At the DFT (r2SCAN) level, IrFeYSi2 (I-4m2) shows a density of states N(E) averaged over approximately EF ± 0.4 eV of 0.473 states/eV per atom.

According to DFT-PBEsol, Ge at the Si position in PtRuCaSi2 (I-4m2) (site fraction 1/10) has a density of states N(E) averaged over approximately EF ± 0.4 eV of 0.351 states/eV per atom.

At the DFT-PBEsol level, CuIrHfSc (F-43m) shows a density of states N(E) averaged over approximately EF ± 0.4 eV of 0.647 states/eV per atom.

According to DFT-PBEsol, neutral interstitial Li in ScY4P5 (I4/m) (supercell of 30 atoms) has a density of states N(E) averaged over approximately EF ± 0.4 eV of 0.137 states/eV per atom.

According to BLYP, a neutral Ag-on-Cu antisite defect (site 2 of 3) in Cu7Ag (Cmmm) (supercell of 32 atoms) has a density of states N(E) averaged over approximately EF ± 0.4 eV of 0.272 states/eV per atom.

According to DFT-PBEsol, Zr at the Hf position (8-fold site) in Ir3Hf5 (P6_3/mcm) (site fraction 1/20) has a density of states N(E) averaged over approximately EF ± 0.4 eV of 0.842 states/eV per atom.

According to r2SCAN+SOC, Zn3Sr (Pmmn) has a density of states N(E) averaged over approximately EF ± 0.4 eV of 0.428 states/eV per atom.

At the r2SCAN+SOC level, a neutral missing Ta atom (site 1 of 2) in W2Ta3N5 (P-6m2) (supercell of 40 atoms) shows a density of states N(E) averaged over approximately EF ± 0.4 eV of 0.303 states/eV per atom.

According to hybrid DFT (HSE06), P substituting for Se (next to 3 Cu and 1 Ti) in TiCu6GeSe8 (I-4m2) (1 in 16) has a density of states N(E) averaged over approximately EF ± 0.4 eV of 0.457 states/eV per atom.

At the SG4 level, PdBaGeSi2 (I4mm) shows a density of states N(E) averaged over approximately EF ± 0.4 eV of 0.338 states/eV per atom.

According to DFT (r2SCAN), Ga3Co2V (P4/mmm) has a density of states N(E) averaged over approximately EF ± 0.4 eV of 0.570 states/eV per atom.

At the DFT-PBEsol level, Ag at the Rh position (9-fold site) in Al5Rh2 (P6_3/mmc) (site fraction 1/8) shows a density of states N(E) averaged over approximately EF ± 0.4 eV of 0.252 states/eV per atom.

At the rVV10 level, a neutral H interstitial in Sn2Te3 (R-3m) (35-atom cell) shows a density of states N(E) averaged over approximately EF ± 0.4 eV of 0.580 states/eV per atom.

According to HISS, a neutral missing Nb atom (site 2 of 2) in Nb2Ta4C3 (P3m1) (supercell of 36 atoms) has a density of states N(E) averaged over approximately EF ± 0.4 eV of 0.226 states/eV per atom.

At the DFT (r2SCAN) level, In3AsSb2 (C2/m) shows a density of states N(E) averaged over approximately EF ± 0.4 eV of 0.349 states/eV per atom.

At the DFT-PBEsol level, In2V3HfC2 (P3m1) shows a density of states N(E) averaged over approximately EF ± 0.4 eV of 0.628 states/eV per atom.

At the hybrid DFT (HSE06) level, a neutral missing Zr atom in AuTiZr2 (P4/mmm) (supercell of 32 atoms) shows a density of states N(E) averaged over approximately EF ± 0.4 eV of 0.617 states/eV per atom.

According to DFT (r2SCAN), MgSnS2 (Pmmm) has a density of states N(E) averaged over approximately EF ± 0.4 eV of 0.048 states/eV per atom.

According to HSEsol, a neutral Pt-on-La antisite in LaPtInGa2 (P4/nmm) (30-atom cell) has a density of states N(E) averaged over approximately EF ± 0.4 eV of 0.371 states/eV per atom.

At the DFT (LDA) level, Al at the Nb position in Nb2C (P-3m1) (site fraction 1/18) shows a density of states N(E) averaged over approximately EF ± 0.4 eV of 0.516 states/eV per atom.

At the AM05 level, Ni2Y7TeSe (Imm2) shows a density of states N(E) averaged over approximately EF ± 0.4 eV of 0.929 states/eV per atom.

According to r2SCAN+rVV10+SOC, Ni at the Ru position in CuRu2Sc3 (P4/mmm) (doped with 12.5% nickel) has a density of states N(E) averaged over approximately EF ± 0.4 eV of 0.520 states/eV per atom.

At the HSEsol level, Ni at the Pt position (12-fold site) in Pt2Co (P-62m) (site fraction 1/18) shows a density of states N(E) averaged over approximately EF ± 0.4 eV of 0.342 states/eV per atom, an electron spin polarization in an energy window around EF of -25.16 %, a cell spin magnetic moment of 26.26 μ_B and a largest atomic spin magnetic moment of 2.463 μ_B.

At the DFT-PBEsol level, CoNi7 (P-6m2) shows a density of states N(E) averaged over approximately EF ± 0.4 eV of 1.496 states/eV per atom, an electron spin polarization in an energy window around EF of -71.47 % and a largest atomic spin magnetic moment of 1.795 μ_B.